DFT results

HISS run on monoclinic hafnia, Al at the Hf position, net spin 2 μB at charge +1 and 1 μB at charge 0 (remark: the same atoms are lower as another defect; such values missed their lab check) finished: emission linewidth at 0 K for electron capture by the +1 charge state = 0.56 eV